DFT results

According to r2SCAN, the (001) surface of ZrPtPd2 (Cmcm) (4.6 Å film) has a surface energy γ of 1.7 J m⁻².